## cubic antiperovskite Sr₃BiN, substitutional O on the N site (ON)
r2SCAN+rVV10 with HSE06 band edges results
remark: Its formation energy is below zero at every Fermi level, so either the crystal takes up this defect in bulk, or a competing phase that would limit it isn't listed
(+/0) defect level above the top of the valence band: 0.92 eV
(+/0) defect level below the bottom of the conduction band: 0.01 eV

## triclinic Ca₈In₃(0 1 0) slab (space group P1̄), terminated by half a layer of Ca₂In, with Ca beneath
r²SCAN results
In surface-atom displacement along the outward normal, referenced to the slab center: -0.26 angstrom

## joegoldsteinite (MnCr₂S₄), (1 0 0) surface, terminated by half a layer of Mn, with 2 S beneath, from the bulk band edges
r²SCAN results
electron affinity χ: 4.94 eV

## LiCuCO3 (space group P21/c), F on O's site, site 4e at 0.15 0.24 0.45, in the growth that favours it most
r2SCAN with HSE06 band edges results
formation energy for EF in the middle of the band gap: 1.88 eV

## Ca3IrO6 (space group P21/c), (10-1) surface, ending in O over O, from the bulk band edges
r²SCAN results
ionization energy: 5.77 eV

## hexagonal Zr₅Al₃(0001) slab (space group P6₃/mcm), Zr₃Al₃-terminated, with 2 Zr beneath
r²SCAN results
work function Φ: 4.07 eV
lab value: Zr5Al3 (phase not stated): work function = 3 eV (1550 K, approximate)

## trigonal RbNaZn₂P₂ (space group P3̄m1), vacancy on the P sublattice (VP)
HSE results
remark: further charges may be stable
(2+/+) defect level above the top of the valence band: 0.25 eV
(2+/+) defect level below the bottom of the conduction band: 1.36 eV
(+/0) defect level above the top of the valence band: 1.28 eV
(+/0) defect level below the bottom of the conduction band: 0.33 eV
(0/2-) defect level above the top of the valence band: 1.30 eV
(0/2-) defect level below the bottom of the conduction band: 0.31 eV

## Ba4O3 (space group R-3m)
r2SCAN+rVV10 results
single-layer strain on separation from the parent crystal: 0.0 %
bulk layer spacing d: 13.53 angstrom
shortest interlayer contact: 4.84 angstrom

## o-HfO₂ (space group Pca2₁), F-Sr pair (FO–SrHf)
PBE0 results
remark: the host may rearrange around F_O–Sr_Hf(+2); the host may rearrange around Sr_Hf(+1)
binding energy (positive if bound) for (F_O–Sr_Hf)[2+] formed from F_O[+] + Sr_Hf[+]: 0.36 eV

## C40 CrSi2 (space group P6222)
r2SCAN with HSE06 band edges results
p-type doping limit above the VBM: -1.05 eV
EC − EF at the n-type dopability limit: 0.58 eV

## monoclinic Sc₂Se₃(0 1 0) slab (space group C2/c), ScSe₂-terminated, with Sc₂Se₂ beneath
r²SCAN results
surface energy: 0.43 J/m^2

## alpha-quartz SiO₂ (space group P3₂21), Mg-N pair (MgSi–NO)
r²SCAN results
remark: Mg_Si–N_O can rearrange into a lower defect; the host may rearrange around Mg_Si(0)
binding energy (positive if bound) for (Mg_Si–N_O)[+] formed from Mg_Si[0] + N_O[+]: 3.39 eV
binding energy (positive if bound) for (Mg_Si–N_O)[0] formed from Mg_Si[0] + N_O[0]: 2.37 eV

## orthorhombic ZrIrSi(0 0 1) slab (space group Pnma), Zr-terminated, with Si beneath
r²SCAN results
work function Φ: 3.55 eV

## orthorhombic VNiP (space group Pnma), dilute Cu impurity
r²SCAN results
remark: it replaces V
dissolution enthalpy under solute-saturated conditions: 0.26 eV
solute-induced volume change: 0.3 Å³ per solute atom

## trigonal Bi₃SeCl₇ (space group P3m1)
r2SCAN+rVV10 results
distance between the nearest bismuth and chlorine atoms: 2.74 angstrom
distance between the nearest bismuth and selenium atoms: 2.81 angstrom

## monoclinic BaPd(PO₄)₂ (space group C2/m), vacancy on the O sublattice (VO), 4i site, fractional coordinates 0.32, 0, 0.88, in equilibrium with the competing phases the host would decompose into
r2SCAN with HSE06 band edges results
remark: further charges may be stable
defect formation energy at the valence band maximum (q = +2): -0.09 eV
defect formation energy at the valence band maximum (q = +1): 0.92 eV
defect formation energy at the valence band maximum (q = 0): 3.09 eV